Simulation summary

1. S replacing Ni at the coincidence interface joining the Si-terminated (111) face of NiSi2 to the N-terminated (111) face of TiN, 0.88 nm² of interface per solute atom, surface cell ratio 7:12, relative rotation 10.9°, residual TiN strain -2.8% / -2.8%: PBEsol (remark: the same calculation in r2SCAN missed its lab check; an idealized interface, with no sites tried inside the TiN; the fracture surfaces are metastable; the conductor would break within itself first) Rice-Wang strengthening energy per solute atom (positive = strengthening, negative = embrittling), solute remaining on the NiSi2 surface -2.15 eV
2. Ru substituting for Al at the Σ5 (210)[001] symmetric tilt grain boundary in CsCl-type NiAl, one solute atom per 0.73 nm²: r2SCAN (remark: not checked against measurements; the host has moments that may be an artifact) Rice-Wang ΔW_sep per solute, no solute migration to a better surface site after cleavage (< 0 embrittling) 1.37 eV, change in the Griffith work of interfacial separation due to the solute (solute left at the site where cleavage finds it) 0.30 J/m², surface binding energy of the solute with respect to a substitutional site in bulk NiAl, solute left in place on cleavage, negative for binding 0.11 eV
3. Pt at the Σ3 (111)[1-10] symmetric tilt grain boundary in bcc Mo, one solute atom per 0.69 nm²: PBEsol (remark: only its sign in r2SCAN was checked against measurements) Rice-Wang strengthening energy per solute atom (positive = strengthening, negative = embrittling), solute in its most stable site on either fracture surface 0.11 eV
4. Cl substituting for Mo at the coincidence interface of tetragonal MoSi2(110) with N-terminated WC-type TaN(0001), 0.71 nm² of interface per solute atom, surface cell ratio 4:9, relative rotation 0.1°, residual TaN strain 2.8% / 2.5%: r2SCAN (remark: this method missed its lab check; an idealized interface, with no sites tried inside the TaN; may depend strongly on the coverage; the fracture surfaces are metastable; the host has moments that may be an artifact) Rice-Wang strengthening energy per solute atom (positive = strengthening, negative = embrittling), solute remaining on the TaN surface -6.12 eV, change in work of separation per unit area, solute on the TaN fracture surface -1.38 J/m²
5. Se impurity at the coincidence interface of (111)-oriented Cu and (0001)-oriented Ru, A = 0.72 nm² per solute, coincidence lattice of 13:12 surface meshes, azimuthal rotation 16.1°, Ru strained by -2.7% and -2.7%: PBEsol (remark: the same calculation in r2SCAN missed its lab check; an idealized interface, with no sites tried inside the Ru; the conductor would break within itself first) Rice-Wang embrittlement energy per solute atom, signed negative for embrittlers and positive for cohesion enhancers, solute ending up on the Cu fracture surface -1.59 eV
6. Br impurity at the Σ5 (310)[001] symmetric tilt grain boundary in face-centered cubic Cu, one solute per 0.81 nm² of boundary area: RPBE (remark: only its sign in r2SCAN was checked against measurements) Rice-Wang strengthening energy per solute atom (positive = strengthening, negative = embrittling), solute in its most stable site on either fracture surface -3.02 eV
7. Nb at the (21-31) twin boundary in hcp Ru, one solute atom per 0.93 nm²: r2SCAN (remark: only its sign was checked against measurements; the host has moments that may be an artifact) Rice-Wang strengthening energy per solute atom (positive = strengthening, negative = embrittling), solute in its most stable site on either fracture surface -0.04 eV, solute-induced change in work of separation, with the solute at its most stable site on either fracture surface -0.01 J/m²
8. As substituting for Si at the metastable form of the coincidence interface of Si-terminated NiSi2(111) with O-terminated α-quartz SiO2(0001), 0.88 nm² of interface per solute atom, surface cell ratio 7:4, relative rotation 19.1°, residual SiO2 strain 2.4% / 2.4%: PBEsol (remark: the same calculation in r2SCAN missed its lab check; an idealized interface, with no sites tried inside the SiO2; the partner has distorted; the clean interface may be only metastable; the fracture surfaces are metastable; the conductor would break within itself first; the bare oxygen-rich face may have a lower form) Rice-Wang strengthening energy per solute atom (positive = strengthening, negative = embrittling), solute remaining on the NiSi2 surface -0.55 eV
9. Bi impurity at the coincidence interface of (111)-oriented Cu and (0001)-oriented Ti, A = 0.66 nm² per solute, coincidence lattice of 4:3 surface meshes, azimuthal rotation 30°, Ti strained by -0.6% and -0.6%: RPBE (remark: the same calculation in r2SCAN missed its lab check; an idealized interface, with no sites tried inside the Ti; the conductor would break within itself first) Rice-Wang embrittlement energy per solute atom, signed negative for embrittlers and positive for cohesion enhancers, solute ending up on the Ti fracture surface -2.49 eV
10. Sn→Rh substitution (Sn in place of Rh) at the Σ3 (112)[1-10] symmetric tilt GB in CsCl-structure RhAl, one solute per 0.87 nm² of boundary area: RPBE (remark: not checked against measurements) Rice-Wang strengthening energy per solute atom (positive = strengthening, negative = embrittling), solute in its most stable site on either fracture surface -3.19 eV
11. substitution of Si by Sn at the coincidence interface formed by the Si-terminated (111) surface of CoSi2 and the (0001) surface of β-Si3N4, 0.49 nm² of interface per solute atom, surface cell ratio 4:1, relative rotation 0°, residual Si3N4 strain -1.2% / -1.2%: PBEsol (remark: the same calculation in r2SCAN missed its lab check; an idealized interface, with no sites tried inside the Si3N4; depends on the coverage, as the cell is narrow; the fracture surfaces are metastable) Rice-Wang strengthening energy per solute atom (positive = strengthening, negative = embrittling), solute remaining on the CoSi2 surface -1.68 eV
12. aluminum at the coincidence-lattice interface of molybdenum (110) with the nitrogen-terminated (0001) face of WC-type TaN, 1.05 nm² of interface per solute atom, surface cell ratio 15:14, relative rotation 0.4°, residual TaN strain 1.4% / -0.7%: r2SCAN (remark: this method missed its lab check; an idealized interface, with no sites tried inside the TaN; the fracture surfaces are metastable) Rice-Wang embrittlement energy per solute atom, signed negative for embrittlers and positive for cohesion enhancers, solute ending up on the Mo fracture surface -0.92 eV, W_sep(segregated) − W_sep(clean), solute on the Mo free surface -0.14 J/m²
13. zinc at the coincidence-lattice interface of iridium (111) with the tantalum-terminated (0001) face of WC-type TaN, 1.02 nm² of interface per solute atom, surface cell ratio 16:13, relative rotation 13.9°, residual TaN strain 2.7% / 2.7%: RPBE (remark: the same calculation in r2SCAN missed its lab check; an idealized interface, with no sites tried inside the TaN; the conductor would break within itself first) Rice-Wang embrittlement energy per solute atom, signed negative for embrittlers and positive for cohesion enhancers, solute ending up on the Ir fracture surface -0.57 eV
14. Ru_Ni substitutional defect at the (101) twin boundary in MnP-type NiSi, one solute per 1.01 nm² of boundary area: PBEsol (remark: not checked against measurements; the fracture surfaces are metastable) Rice-Wang strengthening energy per solute atom (positive = strengthening, negative = embrittling), solute in its most stable site on either fracture surface -0.44 eV
15. Sn at the coincidence-site interface formed by Ru(0001) and 3C-SiC(111) with Si termination, 0.76 nm² of interface per solute atom, surface cell ratio 4:3, relative rotation 30°, residual SiC strain 1.4% / 1.4%: RPBE (remark: the same calculation in r2SCAN missed its lab check; an idealized interface, with no sites tried inside the SiC) Rice-Wang embrittlement energy per solute atom, signed negative for embrittlers and positive for cohesion enhancers, solute ending up on the Ru fracture surface -1.52 eV
16. Ru-segregated Ir(111)/TiN(001) coincidence interface, 1.02 nm² of interface per solute atom, surface cell ratio 16:11, relative rotation 4.3°, residual TiN strain 3.6% / 0.3%: r2SCAN (remark: this method missed its lab check; an idealized interface, with no sites tried inside the TiN) Rice-Wang strengthening energy per solute atom (positive = strengthening, negative = embrittling), solute remaining on the TiN surface 3.12 eV, change in work of separation per unit area, solute on the TiN fracture surface 0.49 J/m²
17. Cl_Si at the coincidence-site interface between C54 TiSi2(001) and wz-AlN(000-1) terminated by N, a single solute atom per 0.79 nm², 4:9 in-plane cell ratio, misoriented by 0.1°, AlN strained 2.5%/1.9%, shortest axis taken as a and longest as c: r2SCAN (remark: this method missed its lab check; an idealized interface, with no sites tried inside the AlN; may depend strongly on the coverage; the conductor would break within itself first; the fracture surfaces are metastable; includes a transfer of charge that parted faces wouldn't have) Rice-Wang strengthening energy per solute atom (positive = strengthening, negative = embrittling), solute remaining on the AlN surface -0.22 eV, change in work of separation per unit area, solute on the AlN fracture surface -0.04 J/m²
18. Si-segregated Cu(111)/wz-AlN(0001) coincidence interface, Al-terminated, 0.72 nm² of interface per solute atom, surface cell ratio 13:9, relative rotation 13.9°, residual AlN strain -2.2% / -2.2%: r2SCAN (remark: this method missed its lab check; an idealized interface, with no sites tried inside the AlN; the conductor would break within itself first; includes a transfer of charge that parted faces wouldn't have) Rice-Wang strengthening energy per solute atom (positive = strengthening, negative = embrittling), solute remaining on the AlN surface 0.23 eV, change in work of separation per unit area, solute on the AlN fracture surface 0.05 J/m²
19. Sc at the Cu(111)/TiN(111) coincidence interface with N-terminated TiN, 0.66 nm² of interface per solute atom, surface cell ratio 4:3, relative rotation 30°, residual TiN strain -2.4% / -2.4%: RPBE (remark: the same calculation in r2SCAN missed its lab check; an idealized interface, with no sites tried inside the TiN; the two sides sheared, so it depends on the coverage) Rice-Wang embrittlement energy per solute atom, signed negative for embrittlers and positive for cohesion enhancers, solute ending up on the Cu fracture surface 2.28 eV
20. Al substituting for Ni at the coincidence interface of Pnma NiSi(010) with Ta-terminated WC-type TaN(0001), one solute atom per 1.42 nm², matched at 5:19 surface cells, rotated by 7.4°, TaN strained by 3.5% and -3%: PBEsol (remark: the same calculation in r2SCAN missed its lab check; an idealized interface, with no sites tried inside the TaN; the conductor would break within itself first) Rice-Wang strengthening energy per solute atom (positive = strengthening, negative = embrittling), solute remaining on the NiSi surface -0.62 eV
21. Co substituting for Al at the coincidence interface of NiAl(110) with Ta-terminated WC-type TaN(0001), one solute atom per 1.51 nm², matched at 13:20 surface cells, rotated by 16.1°, TaN strained by 1.5% and -0.6%: PBEsol (remark: the same calculation in r2SCAN missed its lab check; an idealized interface, with no sites tried inside the TaN; the conductor would break within itself first) Rice-Wang strengthening energy per solute atom (positive = strengthening, negative = embrittling), solute remaining on the NiAl surface 0.98 eV
22. Mg-for-Ru substitution at the CSL interface of RuAl(110) and TiN(111) (Ti-terminated), 1.64 nm² of interface per solute atom, surface cell ratio 13:21, relative rotation 11.3°, residual TiN strain 1.7% / -1.2%: RPBE (remark: the same calculation in r2SCAN missed its lab check; an idealized interface, with no sites tried inside the TiN; the conductor would break within itself first) Rice-Wang strengthening energy per solute atom (positive = strengthening, negative = embrittling), solute remaining on the RuAl surface -1.37 eV
23. chromium at the coincidence-lattice interface of ruthenium (0001) with the nitrogen-terminated (111) face of TiN, 1.01 nm² of interface per solute atom, surface cell ratio 16:13, relative rotation 13.9°, residual TiN strain 0.3% / 0.3%: RPBE (remark: the same calculation in r2SCAN missed its lab check; an idealized interface, with no sites tried inside the TiN) Rice-Wang strengthening energy per solute atom (positive = strengthening, negative = embrittling), solute remaining on the TiN surface -0.19 eV
24. Ru segregant at the Σ3 (111)[1-10] STGB in bcc W, one solute per 0.70 nm² of boundary area: RPBE (remark: only its sign in r2SCAN was checked against measurements) Rice-Wang strengthening energy per solute atom (positive = strengthening, negative = embrittling), solute in its most stable site on either fracture surface -0.14 eV
25. substitutional Mn on Si sites at the WSi2(110)/TiN(111) interface (tetragonal WSi2, Ti-terminated TiN), 0.71 nm² of interface per solute atom, surface cell ratio 4:9, relative rotation 0.2°, residual TiN strain 1.2% / 0.4%: r2SCAN (remark: this method missed its lab check; an idealized interface, with no sites tried inside the TiN; the conductor would break within itself first) Rice-Wang strengthening energy per solute atom (positive = strengthening, negative = embrittling), solute remaining on the WSi2 surface -1.08 eV, change in work of separation per unit area, solute on the WSi2 fracture surface -0.24 J/m²
26. C incorporated on the Si sublattice where Si-terminated NiSi2(111) meets Ta-terminated WC-type TaN(0001) in a coincidence lattice, 0.88 nm² of interface per solute atom, surface cell ratio 7:12, relative rotation 10.9°, residual TaN strain -1% / -1%: r2SCAN (remark: this method missed its lab check; an idealized interface, with no sites tried inside the TaN; the host has moments that may be an artifact; the conductor would break within itself first) Rice-Wang strengthening energy per solute atom (positive = strengthening, negative = embrittling), solute remaining on the NiSi2 surface 1.92 eV, change in work of separation per unit area, solute on the NiSi2 fracture surface 0.35 J/m²
27. Ru substituting for Al at the coincidence interface of NiAl(110) with Ru(0001), A = 0.93 nm² per solute, coincidence lattice of 8:15 surface meshes, azimuthal rotation 30°, Ru strained by -0.2% and -2.2%: RPBE (remark: the same calculation in r2SCAN missed its lab check; an idealized interface, with no sites tried inside the Ru; the conductor would break within itself first) Rice-Wang strengthening energy per solute atom (positive = strengthening, negative = embrittling), solute remaining on the NiAl surface 0.18 eV
28. Ru at the Σ3 symmetric tilt boundary with (111) boundary plane and [1-10] tilt axis in fcc Ir, one solute per 0.77 nm² of boundary area: PBEsol (remark: only its sign in r2SCAN was checked against measurements) Rice-Wang ΔW_sep per solute, no solute migration to a better surface site after cleavage (< 0 embrittling) 0.33 eV
29. As substitution for Si at the Si-terminated CoSi2(111) ∥ bcc Ta(110) CSL interface, A = 1.22 nm² per solute, coincidence lattice of 5:8 surface meshes, azimuthal rotation 24.7°, Ta strained by 0.5% and -1.5%: r2SCAN (remark: this method missed its lab check; an idealized interface, with no sites tried inside the Ta; the conductor would break within itself first) Rice-Wang strengthening energy per solute atom (positive = strengthening, negative = embrittling), solute remaining on the CoSi2 surface -1.17 eV, change in work of separation per unit area, solute on the CoSi2 fracture surface -0.15 J/m²
30. Ga segregated to the coincidence interface between Mo(110) and body-centered cubic Ta(110), A = 0.63 nm² per solute, coincidence lattice of 9:8 surface meshes, azimuthal rotation 19.5°, Ta strained by 1.1% and 1.1%: PBEsol (remark: the same calculation in r2SCAN missed its lab check; an idealized interface, with no sites tried inside the Ta; an atom of the conductor has entered the other material) Rice-Wang embrittlement energy per solute atom, signed negative for embrittlers and positive for cohesion enhancers, solute ending up on the Ta fracture surface -1.16 eV
31. substitutional Cu on Si sites at the MoSi2(110)/TiN(111) interface (tetragonal MoSi2, N-terminated TiN), 0.71 nm² of interface per solute atom, surface cell ratio 4:9, relative rotation 0.1°, residual TiN strain 0.9% / 0.6%: PBEsol (remark: the same calculation in r2SCAN missed its lab check; an idealized interface, with no sites tried inside the TiN; the fracture surfaces are metastable) Rice-Wang strengthening energy per solute atom (positive = strengthening, negative = embrittling), solute remaining on the TiN surface -0.92 eV
32. Ge at the coincidence interface of Cu(111) with N-terminated WC-type TaN(0001), one solute atom per 0.66 nm², matched at 4:3 surface cells, rotated by 30°, TaN strained by -0.6% and -0.6%: RPBE (remark: the same calculation in r2SCAN missed its lab check; an idealized interface, with no sites tried inside the TaN; the fracture surfaces are metastable) Rice-Wang strengthening energy per solute atom (positive = strengthening, negative = embrittling), solute remaining on the TaN surface -0.76 eV